| formula | case | functional | remark | result |
|---|---|---|---|---|
| bare Ru(0001) | reaction Ru(chd)(CO)3 → Ru(chd)(CO)2* + CO* (Ru(chd)(CO)3 = tricarbonyl(1,3-cyclohexadiene)ruthenium) at a full inhibitor layer of ethanol (bound by EtOH → C2H5O* + ½ H2; 5.7 per nm²), 1.57 nm² cell, gas at 10 Pa | transition-state theory on rev-vdW-DF2//r²SCAN+rVV10 | not checked against measurements; a spectator ligand has slipped on or left its metal; from a constrained structure, not a true saddle; the inhibitors move aside, over an unknown barrier; the top may be a constrained point on the way into the layer; with estimated vibrations | log10 of the reverse rate constant in s⁻¹ at 250 °C -6.7 |
| amorphous HfO2 with 6.7 OH per nm² | reaction [C5H7O2]* + Hf(OtBu)4 → OtBu* + [C5H7O2]Hf(OtBu)3* (Hf(OtBu)4 = tetrakis(tert-butoxo)hafnium) at a full inhibitor layer of acetylacetone (enol) (bound by Hacac + OH* → C5H7O2* + H2O; 3.3 per nm²), 1.19 nm² cell, gas at 10 Pa | transition-state theory on rev-vdW-DF2//r²SCAN+rVV10 | not checked against measurements; a higher saddle may lie on the way; a product has no bond to the surface, and might desorb; an unconfirmed saddle; one patch of a glass that a learned potential made; with estimated vibrations | log10 of the reverse rate constant in s⁻¹ at 250 °C -20.9 |
| amorphous Al2O3 with 7.2 OH per 100 Å² of surface | reaction C6H4N3* + H* → benzotriazole at a full inhibitor layer of benzotriazole (bound by benzotriazole + OH* → C6H4N3* + H2O; 3.6 per nm²), supercell area of 1.11 nm² | transition-state theory on r²SCAN+rVV10 | this method missed its lab check on layers' densities and losses; one patch of a glass that a learned potential made; other bonds change too; the slab has a lower form | log10 of the reverse rate constant in s⁻¹ at 250 °C 11.8; kB T² d ln k_des/dT for the gaseous product at 250 °C 1.53 eV; log10 of the frequency factor for desorption of the gaseous product in s⁻¹ at 250 °C 17.7; common logarithm of k_des in s⁻¹ for the volatile product at 250 °C 3.0 |
| amorphous SiO2 with 4.1 OH per 100 Å² of surface | reaction Ru(tmm)(CO)3 → Ru(tmm)(CO)2* + CO (Ru(tmm)(CO)3 = tricarbonyl(trimethylenemethane)ruthenium) at a full inhibitor layer of methanesulfonic acid (bound by MeSO3H + OH* → CH3SO3* + H2O; 3.4 per nm²), less one molecule per cell,, at a gas pressure of 10 Pa, in a 1.45 nm² simulation cell | transition-state theory on HSE06-D3(BJ)//r²SCAN+rVV10 | not checked against measurements; a product has no bond to the surface, and might desorb; one patch of a glass that a learned potential made; the slab has a lower form; with estimated vibrations | log10 of the reverse rate constant in s⁻¹ at 250 °C 11.8; kB T² d ln k_des/dT for the gaseous product at 250 °C 0.29 eV; common logarithm of k_des in s⁻¹ for the volatile product at 250 °C 12.3 |
| clean Mo(110) | reaction MoO2(acac)2 → C10H13MoO6* + H* (by C-H scission; MoO2(acac)2 = bis(acetylacetonato)dioxomolybdenum) at a full inhibitor layer of acetic acid (bound by AcOH → C2H3O* + O* + ½ H2; 3.9 per nm²), less one molecule per cell,, at a gas pressure of 10 Pa, in a 1.54 nm² simulation cell | transition-state theory on optB88-vdW//r²SCAN+rVV10 | not checked against measurements; no path to this product was searched; with estimated vibrations | log10 of the reverse rate constant in s⁻¹ at 250 °C 5.3 |
| amorphous Ta2O5 with 4.7 OH per 100 Å² of surface | reaction [C6H6N]* + MoCl5 → Cl* + [C6H6N]MoCl4 at a full inhibitor layer of aniline (bound by aniline + OH* → C6H6N* + H2O; 3.9 per nm²), less one molecule per cell,, at a gas pressure of 10 Pa, in a 1.27 nm² simulation cell | transition-state theory on r²SCAN+rVV10 | not checked against measurements; an unconfirmed saddle; in the adsorbed product the ligand only bridges to the surface; one patch of a glass that a learned potential made; the slab has a lower form; with estimated vibrations | log10 of the reverse rate constant in s⁻¹ at 400 °C 12.3 |
| 4H-SiC(0001):H (one Si–H bond per topmost Si) | reaction Si-H* + MoOCl4 → Si-Cl* + MoHOCl3, at a gas pressure of 10 Pa, in a 0.98 nm² simulation cell | transition-state theory on rev-vdW-DF2//r²SCAN+rVV10 | this method missed its lab check on sticking probabilities; on the hexagonally stacked one of this polytype's two terraces; with estimated vibrations | log10 of the reverse rate constant in s⁻¹ at 250 °C -7.0; log10 γ (γ = reaction probability per collision) at 250 °C -18.6 |
| bare W(110) | reaction RuCp2 → Ru(C5H5)* + C5H5* (RuCp2 = bis(cyclopentadienyl)ruthenium), 1.13 nm² cell, gas at 10 Pa | transition-state theory on r²SCAN+rVV10 | this method missed its lab check on sticking probabilities; a higher saddle may lie on the way; crowded by its periodic images | log10 of the reverse rate constant in s⁻¹ at 250 °C -0.8; log10 γ (γ = reaction probability per collision) at 250 °C 0.0 |